Computed values

Calculations on interstitial hydrogen near the interface between amorphous Al2O3 and the underlying amorphous SiO2 (depth of 4.9 Å in amorphous Al2O3 from interface 2, 1 O neighbor(s) in charge state +1, 2 Al neighbor(s) in charge state -1) with HSE06 (remark: one site in one model; a metastable level; the H stays a proton, with its electrons on the stack's own atoms; this method missed its lab check; includes rebonding) yield an optical (vertical) transition level ε_opt(0→+1) with respect to the valence band maximum of amorphous Al2O3 of 2.68 eV, a structural relaxation energy after vertical charging, q = 0 to q = +1 of 2.64 eV and an offset ΔQ of the potential energy minima in the configuration coordinate diagram, +1/0 of 10.9 amu^½ Å.